SnGa2Co2 in P-3m1, trigonal was studied in DFT-LDA, where its DOS within ~0.2 eV of EF equals 0.729 states/eV per atom. Within DFT-LDA, ordered In0.2Ga0.8P0.4Sb0.6 in R3m, rhombohedral is found to have a DOS within ~0.2 eV of EF of 0.038 states/eV per atom. the (110) AgNiCo2 surface in P4mm, tetragonal (5.5 Å film) was studied in GAM, where its DOS within ~0.2 eV of EF equals 1.129 states/eV per atom, its DOS spin polarization near EF equals -72.37 % and its highest spin moment of any atom equals 1.929 μ_B. the (100) CrNb4N5 surface in I4/m, tetragonal (10.3 Å film) was studied in r2SCAN meta-GGA, where its DOS within ~0.2 eV of EF equals 0.327 states/eV per atom and its DOS spin polarization near EF equals 14.27 %. the (110) MnV3 surface in Fm-3m, cubic (4.1 Å film) was studied in MVS, where its DOS within ~0.2 eV of EF equals 1.236 states/eV per atom. Within rev-vdW-DF2, a (110) film of Ag4NiSc5 (about 9 Å thick (on the ordered crystal's own axes)) is found to have a DOS within ~0.2 eV of EF of 0.986 states/eV per atom. Within WC, Zr2C in R-3m, rhombohedral is found to have a DOS within ~0.2 eV of EF of 0.553 states/eV per atom and an average Fermi velocity of 3.783 10⁵ m/s. Within GGA-PBEsol, the (110) surface of CoCu2Al2 in I4mm (4.2 Å film) is found to have a DOS within ~0.2 eV of EF of 0.634 states/eV per atom, a DOS spin polarization near EF of -34.24 % and a highest spin moment of any atom of 1.077 μ_B. Within HSE06 hybrid DFT, the (100) surface of Sc2Co2Zn in Immm (9.8 Å film) is found to have a DOS within ~0.2 eV of EF of 0.507 states/eV per atom. Within BEEF-vdW, the (101) Sn4Au5 surface in I4/m, tetragonal (11.3 Å film) (remark: doubtful) is found to have a DOS within ~0.2 eV of EF of 0.348 states/eV per atom. Within HSEsol, ordered ZrSb0.5As0.25P0.25 in P-3m1, trigonal is found to have a DOS within ~0.2 eV of EF of 0.194 states/eV per atom. Within GGA-PBEsol, the (100) InAg2Sr2 surface in C2/c, monoclinic (5.1 Å film) is found to have a DOS within ~0.2 eV of EF of 0.718 states/eV per atom. Within GGA-PBEsol, the (110) surface of MgHf3N in Cmcm (12.5 Å film) is found to have a DOS within ~0.2 eV of EF of 0.844 states/eV per atom. Within DFT-LDA, a (101) film of Ti5Sb3 (about 7 Å thick, with Zr for the outermost Ti) is found to have a DOS within ~0.2 eV of EF of 1.113 states/eV per atom. Within AM05, the (11-20) SnInSc4C2 surface in P-6m2, hexagonal (8.3 Å film) is found to have a DOS within ~0.2 eV of EF of 0.535 states/eV per atom. Zr2Ge in P-62m, hexagonal was studied in HSE06 hybrid DFT, where its DOS within ~0.2 eV of EF equals 0.404 states/eV per atom. the (010) Sc3P surface in Pnma, orthorhombic (8.3 Å film) was studied in r2SCAN meta-GGA, where its DOS within ~0.2 eV of EF equals 1.070 states/eV per atom. the (11-20) Au2InSb surface in P-6m2, hexagonal (8.6 Å film) was studied in sX-LDA (remark: doubtful), where its DOS within ~0.2 eV of EF equals 0.458 states/eV per atom. the (11-20) β-Nb2C surface in P-31m, trigonal (8.1 Å film) was studied in GGA-PBEsol, where its DOS within ~0.2 eV of EF equals 0.795 states/eV per atom. the (100) Pt2HfMgSr surface in I-4m2, tetragonal (6.5 Å film) was studied in DFT-LDA, where its DOS within ~0.2 eV of EF equals 0.493 states/eV per atom. the (101) SnAlMg4 surface in P4/mmm, tetragonal (11.6 Å film) was studied in HSE06 hybrid DFT (remark: doubtful), where its DOS within ~0.2 eV of EF equals 0.310 states/eV per atom. the (101) Sn2AgRh2 surface in P4/mbm, tetragonal (11.4 Å film) was studied in GGA-PBEsol, where its DOS within ~0.2 eV of EF equals 0.479 states/eV per atom. Ni2Sc2Si in Immm, orthorhombic was studied in GGA-PBEsol, where its DOS within ~0.2 eV of EF equals 0.799 states/eV per atom, its Hill shear modulus equals 48.91 GPa, its Young's modulus E in the Hill approximation equals 130.7 GPa, its νH equals 0.336, its longitudinal sound speed in the polycrystalline material equals 6.162 km s⁻¹ and its S-wave velocity of the polycrystalline material equals 3.061 km s⁻¹. PtCs3O4 in I4/mmm, tetragonal was studied in r2SCAN meta-GGA, where its DOS within ~0.2 eV of EF equals 1.472 states/eV per atom. the (110) Mo2C surface in Pbcn, orthorhombic (3.7 Å film) was studied in HSE06 hybrid DFT, where its DOS within ~0.2 eV of EF equals 0.560 states/eV per atom. Within r2SCAN+SOC, the (001) Au2Nb surface in I4/mmm, tetragonal (12.1 Å film) (remark: doubtful) is found to have a DOS within ~0.2 eV of EF of 0.753 states/eV per atom. InPdPtLa in P6_3mc, hexagonal was studied in r2SCAN meta-GGA, where its DOS within ~0.2 eV of EF equals 0.508 states/eV per atom. Within HSE06 hybrid DFT, the (110) RuMn4Nb5 surface in P4/mmm, tetragonal (8.6 Å film) (remark: doubtful: the cells may be in different spin or electronic states, so their differences needn't come from the stated change) is found to have a DOS within ~0.2 eV of EF of 0.408 states/eV per atom. Within HSE06 hybrid DFT, the (10-10) Sn2FeY6 surface in P-62m, hexagonal (20.9 Å film) is found to have a DOS within ~0.2 eV of EF of 0.388 states/eV per atom, a DOS spin polarization near EF of 23.78 % and a highest spin moment of any atom of 3.044 μ_B. Within r2SCAN meta-GGA, a (010) film of Rh5V (about 11 Å thick, with Ir for the outermost Rh) is found to have a DOS within ~0.2 eV of EF of 0.923 states/eV per atom. Within r2SCAN meta-GGA, GaZnAu2La in I-4m2, tetragonal is found to have a DOS within ~0.2 eV of EF of 0.605 states/eV per atom. the (010) IrY3 surface in Pnma, orthorhombic (4.6 Å film) was studied in r2SCAN meta-GGA, where its DOS within ~0.2 eV of EF equals 0.768 states/eV per atom.